Crystal; Symmetry; Functional; Volume per atom [Å³/atom]
Pt4GeSi; C2/m; DFT (PBEsol); 15.9